DFT results

Ru(C$_{6}$H$_{6}$)(CHD)(ad) → Ru(C$_{6}$H$_{6}$)(ad) + CHD(ad) on ruthenium (10$\bar{1}$5), chd: 1,3-cyclohexadiene by harmonic transition-state theory on rev-vdW-DF2 (remark: this method missed its lab check on barriers; the barrier may be too low, as DFT didn't follow the whole path; DFT didn't follow the whole path) -> 200 °C forward rate constant, log10(k/s⁻¹) 9.8, 300 °C forward rate constant, log10(k/s⁻¹) 10.3, 400 °C forward rate constant, log10(k/s⁻¹) 10.7, log10(k$_{rev}$/s⁻¹) at 300 °C, per site at unit coverages -8.2, log10 of the reactive sticking coefficient at 300 °C 0.0
surface reaction N(CH$_{3}$)$_{3}$* → CH$_{3}$N(CH$_{2}$)CH$_{3}$* + H* on the Ni-terminated δ-Ni$_{2}$Si(100) surface (axes b < a < c) by harmonic transition-state theory on optB88-vdW//rev-vdW-DF2 (remark: the same calculation in rev-vdW-DF2 missed its lab check on barriers) -> 200 °C forward rate constant, log10(k/s⁻¹) 1.2, 300 °C forward rate constant, log10(k/s⁻¹) 3.2, 400 °C forward rate constant, log10(k/s⁻¹) 4.6, log10(k$_{rev}$/s⁻¹) at 300 °C, per site at unit coverages 7.2, log10 of the reactive sticking coefficient at 300 °C -0.6
formation of Rh* and F* from RhF* on the Rh(111) surface with I preadsorbed at an areal density of 4.0 nm⁻², slab cell with a surface area of 1.01 nm² by harmonic transition-state theory on r2SCAN+rVV10//rev-vdW-DF2 (remark: the same calculation in rev-vdW-DF2 missed its lab check on clean surfaces' barriers; the saddle has no imaginary mode on a rigid slab; the slab's lower magnetic state isn't used) -> 200 °C forward rate constant, log10(k/s⁻¹) 7.5, 300 °C forward rate constant, log10(k/s⁻¹) 8.2, 400 °C forward rate constant, log10(k/s⁻¹) 8.8, log10(k$_{rev}$/s⁻¹) at 300 °C, per site at unit coverages 10.0
the reaction cyclo[C(CCH)CHCH(O)CHCHCH]* + O* → cyclo[C(CC)CHCH(O)CHCHCH]* + OH* on Mo(111) by harmonic transition-state theory on rev-vdW-DF2 (remark: this method missed its lab check on barriers) -> log10(k$_{f}$/s⁻¹) at 200 °C, per site at unit coverages 2.7, log10(k$_{f}$/s⁻¹) at 300 °C, per site at unit coverages 4.5, log10(k$_{f}$/s⁻¹) at 400 °C, per site at unit coverages 5.8, log10(k$_{rev}$/s⁻¹) at 300 °C, per site at unit coverages 4.7
the reaction AlBr2* → AlBr* + Br* on Al-terminated γ-TiAl(110) by harmonic transition-state theory on rev-vdW-DF2 (remark: this method missed its lab check on barriers) -> 200 °C forward rate constant, log10(k/s⁻¹) 9.4, 300 °C forward rate constant, log10(k/s⁻¹) 9.9, 400 °C forward rate constant, log10(k/s⁻¹) 10.3, log10(k$_{rev}$/s⁻¹) at 300 °C, per site at unit coverages 11.6
CH$_{2}$CH(a) → C$_{2}$H$_{2}$(a) + H(a) on the (110) face of CsCl-prototype RuSi terminated by both Ru and Si by harmonic transition-state theory on RPBE//rev-vdW-DF2 -> 200 °C forward rate constant, log10(k/s⁻¹) 5.0, 300 °C forward rate constant, log10(k/s⁻¹) 6.4, 400 °C forward rate constant, log10(k/s⁻¹) 7.4, log10(k$_{rev}$/s⁻¹) at 300 °C, per site at unit coverages 10.1
Ti(HBr)(NH)* dissociation into Ti(NH)* and HBr* on the N/Ti-terminated TiN(100) surface by harmonic transition-state theory on RPBE//rev-vdW-DF2 (remark: freeing the products takes more than this barrier; a reactant or product has no intact minimum) -> 200 °C forward rate constant, log10(k/s⁻¹) 8.8, 300 °C forward rate constant, log10(k/s⁻¹) 9.6, 400 °C forward rate constant, log10(k/s⁻¹) 10.1
dissociation step *CCCHCO → *CHCO + *C2 on the (110) facet of W by harmonic transition-state theory on RPBE//rev-vdW-DF2 -> 200 °C forward rate constant, log10(k/s⁻¹) 5.3, 300 °C forward rate constant, log10(k/s⁻¹) 6.7, 400 °C forward rate constant, log10(k/s⁻¹) 7.7, log10(k$_{rev}$/s⁻¹) at 300 °C, per site at unit coverages -2.3
the reaction Al(C2H5)2(Cp)* → Al(C2H5)2* + (Cp)* on Al/Ir-terminated IrAl(110) by harmonic transition-state theory on RPBE//rev-vdW-DF2 -> 200 °C forward rate constant, log10(k/s⁻¹) 10.6, 300 °C forward rate constant, log10(k/s⁻¹) 11.4, 400 °C forward rate constant, log10(k/s⁻¹) 12.0, log10(k$_{rev}$/s⁻¹) at 300 °C, per site at unit coverages 9.7, log10 of the reactive sticking coefficient at 300 °C -0.4
CH$_{3}$CH(CH$_{2}$)CH$_{3}$* dissociation to CH$_{3}$CH(CH)CH$_{3}$* + H* on the CoAl(110) surface exposing both Al and Co by harmonic transition-state theory on RPBE//rev-vdW-DF2 -> 200 °C forward rate constant, log10(k/s⁻¹) 10.7, 300 °C forward rate constant, log10(k/s⁻¹) 11.1, 400 °C forward rate constant, log10(k/s⁻¹) 11.4, log10(k$_{rev}$/s⁻¹) at 300 °C, per site at unit coverages 6.3
surface reaction CH$_{3}$O_ads → CH$_{3}$_ads + O_ads on single-crystal Ir(111) by harmonic transition-state theory on r2SCAN+rVV10//rev-vdW-DF2 (remark: the same calculation in rev-vdW-DF2 missed its lab check on barriers) -> 200 °C forward rate constant, log10(k/s⁻¹) -2.0, 300 °C forward rate constant, log10(k/s⁻¹) 0.6, 400 °C forward rate constant, log10(k/s⁻¹) 2.5, log10(k$_{rev}$/s⁻¹) at 300 °C, per site at unit coverages -4.6
MoO$_{2}$Cl$_{2}$(ads) → MoO$_{2}$Cl(ads) + Cl(ads) on MoSi$_{2}$(112) (tetragonal, Si termination, O precoverage 12.1 nm⁻²), slab cell with a surface area of 1.24 nm² by harmonic transition-state theory on rev-vdW-DF2 (remark: this method missed its lab check on clean surfaces' barriers; the surface itself rearranges; an adsorbed state may be short-lived; it may split as it lands; the layer has a lower arrangement that the search missed; the saddle has no imaginary mode on a rigid slab; the layer rearranges into a higher form than its reference, and a lower one may exist; may include a further rebuilding of the surface; DFT didn't follow the whole path) -> 200 °C forward rate constant, log10(k/s⁻¹) -16.0, 300 °C forward rate constant, log10(k/s⁻¹) -11.3, 400 °C forward rate constant, log10(k/s⁻¹) -8.0
the reaction iPr-amd* + CH3OH* → HiPr-amd* + CH3O* on Co(0001), HiPr-amd: N,N'-diisopropylacetamidine, iPr-amd: N,N'-diisopropylacetamidinate by harmonic transition-state theory on rev-vdW-DF2 (remark: this method missed its lab check on barriers) -> log10(k$_{f}$/s⁻¹) at 200 °C, per site at unit coverages 9.0, log10(k$_{f}$/s⁻¹) at 300 °C, per site at unit coverages 9.5, log10(k$_{f}$/s⁻¹) at 400 °C, per site at unit coverages 9.8, log10(k$_{rev}$/s⁻¹) at 300 °C, per site at unit coverages 7.6
reaction AlH3(N(CH3)3)* → AlH3* + N(CH3)3* on Al/Ni-terminated NiAl(110) precovered with 2.4 acac per nm², 1.64 nm² cell, acac: acetylacetonate by harmonic transition-state theory on optB88-vdW//rev-vdW-DF2 (remark: the same calculation in rev-vdW-DF2 missed its lab check on clean surfaces' barriers; may be too fast, as any rise to the separated fragments isn't counted) -> 200 °C forward rate constant, log10(k/s⁻¹) 8.9, 300 °C forward rate constant, log10(k/s⁻¹) 9.7, 400 °C forward rate constant, log10(k/s⁻¹) 10.4, log10 of the reactive sticking coefficient at 300 °C, neglecting site blocking by the layer 0.0
SiBr$_{3}$I* → SiBr$_{2}$I* + Br* on the Si-terminated Mo$_{3}$Si(110) surface by harmonic transition-state theory on rev-vdW-DF2 (remark: this method missed its lab check on barriers; DFT didn't follow the whole path) -> 200 °C forward rate constant, log10(k/s⁻¹) 12.3, 300 °C forward rate constant, log10(k/s⁻¹) 12.3, 400 °C forward rate constant, log10(k/s⁻¹) 12.3, log10(k$_{rev}$/s⁻¹) at 300 °C, per site at unit coverages -2.3, log10 of the reactive sticking coefficient at 300 °C 0.0
the reaction Rh(acac)3* + H* → Rh(acac)2* + Hacac* on Al/Rh-terminated RhAl(110), Hacac: acetylacetone (enol), acac: acetylacetonate by harmonic transition-state theory on rev-vdW-DF2 (remark: this method missed its lab check on barriers; a lower path, on which other bonds change too, may exist; only an estimate, as no saddle converged) -> log10(k$_{f}$/s⁻¹) at 200 °C, per site at unit coverages 4.5, log10(k$_{f}$/s⁻¹) at 300 °C, per site at unit coverages 6.1, log10(k$_{f}$/s⁻¹) at 400 °C, per site at unit coverages 7.3, log10(k$_{rev}$/s⁻¹) at 300 °C, per site at unit coverages -7.0
fragmentation of adsorbed CH$_{3}$CCHCCH into CH$_{3}$CCH and CHC adspecies on Si-terminated NiSi$_{2}$(111) by harmonic transition-state theory on optB88-vdW//rev-vdW-DF2 (remark: the same calculation in rev-vdW-DF2 missed its lab check on barriers) -> 200 °C forward rate constant, log10(k/s⁻¹) -5.6, 300 °C forward rate constant, log10(k/s⁻¹) -2.2, 400 °C forward rate constant, log10(k/s⁻¹) 0.2, log10(k$_{rev}$/s⁻¹) at 300 °C, per site at unit coverages 8.3
CH$_{3}$CH$_{2}$CH$_{3}$(ads) → CH$_{3}$CH$_{2}$CH$_{2}$(ads) + H(ads) on Si-terminated RhSi(011) (MnP type, axes b < a < c) by harmonic transition-state theory on rev-vdW-DF2 (remark: this method missed its lab check on barriers) -> 200 °C forward rate constant, log10(k/s⁻¹) 0.7, 300 °C forward rate constant, log10(k/s⁻¹) 2.6, 400 °C forward rate constant, log10(k/s⁻¹) 3.9, log10(k$_{rev}$/s⁻¹) at 300 °C, per site at unit coverages 1.1, log10 of the reactive sticking coefficient at 300 °C -9.5
reaction Cu(hfac)(vtms)* → Cu(CF3C(O)CC(CF3)O)(vtms)* + H* on Al-terminated θ-CuAl2(001) precovered with 15.9 Al per nm², 1.83 nm² cell, hfac: hexafluoroacetylacetonate, vtms: vinyltrimethylsilane, SiC5H12 by harmonic transition-state theory on RPBE//rev-vdW-DF2 (remark: the surface itself rearranges; a bond is so stretched that an adsorbate may be little more than its pieces; an adsorbed state may be short-lived; it may split as it lands; the barrier may be far too high, as the path may not begin at the reactant's lowest pose; may be too fast, as any rise to the separated fragments isn't counted) -> 200 °C forward rate constant, log10(k/s⁻¹) -6.8, 300 °C forward rate constant, log10(k/s⁻¹) -3.1, 400 °C forward rate constant, log10(k/s⁻¹) -0.6
the reaction MoO(NH2)(OH)* → MoO(NH)(OH)* + H* on Mo/N-terminated β-Mo2N(001) by harmonic transition-state theory on rev-vdW-DF2 (remark: this method missed its lab check on barriers; the program warned about an electronic state) -> 200 °C forward rate constant, log10(k/s⁻¹) 0.2, 300 °C forward rate constant, log10(k/s⁻¹) 2.6, 400 °C forward rate constant, log10(k/s⁻¹) 4.2, log10(k$_{rev}$/s⁻¹) at 300 °C, per site at unit coverages 1.1
reaction SiCl* → Cl* + Si* on Si/Ti-terminated C54-TiSi2(131) (axes a < b < c) by harmonic transition-state theory on RPBE//rev-vdW-DF2 (remark: the saddle is mainly another motion than the bond's breaking) -> 200 °C forward rate constant, log10(k/s⁻¹) 12.0, 300 °C forward rate constant, log10(k/s⁻¹) 12.0, 400 °C forward rate constant, log10(k/s⁻¹) 12.0, log10(k$_{rev}$/s⁻¹) at 300 °C, per site at unit coverages 3.8
decomposition SiH$_{2}$Cl* → SiH$_{2}$* + Cl* over Si-terminated PtSi(011), indexed with b < a < c by harmonic transition-state theory on rev-vdW-DF2 (remark: this method missed its lab check on barriers; no saddle, as the path falls straight to the products) -> 200 °C forward rate constant, log10(k/s⁻¹) 8.7, 300 °C forward rate constant, log10(k/s⁻¹) 9.3, 400 °C forward rate constant, log10(k/s⁻¹) 9.6, log10(k$_{rev}$/s⁻¹) at 300 °C, per site at unit coverages 6.7
surface reaction CH$_{3}$CH$_{2}$O_ads → CH$_{3}$CHO_ads + H_ads on single-crystal Cu(111) by harmonic transition-state theory on r2SCAN+rVV10//rev-vdW-DF2 (remark: the same calculation in rev-vdW-DF2 missed its lab check on barriers) -> 200 °C forward rate constant, log10(k/s⁻¹) 2.3, 300 °C forward rate constant, log10(k/s⁻¹) 4.3, 400 °C forward rate constant, log10(k/s⁻¹) 5.7, log10(k$_{rev}$/s⁻¹) at 300 °C, per site at unit coverages 8.4
NH_ads + O_ads → OH_ads + N_ads on silicon-terminated IrSi(011) (indexed with b < a < c) by harmonic transition-state theory on RPBE//rev-vdW-DF2 -> log10(k$_{f}$/s⁻¹) at 200 °C, per site at unit coverages 12.5, log10(k$_{f}$/s⁻¹) at 300 °C, per site at unit coverages 12.6, log10(k$_{f}$/s⁻¹) at 400 °C, per site at unit coverages 12.6, log10(k$_{rev}$/s⁻¹) at 300 °C, per site at unit coverages 8.3
reaction HCl* → Cl* + H* on Ni/Si-terminated NiSi(111) precovered with 2.6 Si per nm², slab cell with a surface area of 1.16 nm² by harmonic transition-state theory on RPBE//rev-vdW-DF2 -> 200 °C forward rate constant, log10(k/s⁻¹) 9.7, 300 °C forward rate constant, log10(k/s⁻¹) 10.0, 400 °C forward rate constant, log10(k/s⁻¹) 10.3, log10(k$_{rev}$/s⁻¹) at 300 °C, per site at unit coverages 0.1, log10 of the reactive sticking coefficient at 300 °C -4.4